H(ads) on Ir(111) predosed with O to 5.0 atoms per nm², surface cell area 1.61 nm² by rev-vdW-DF2 → shortest H–Ir bond length between adsorbate and surface 1.60 Å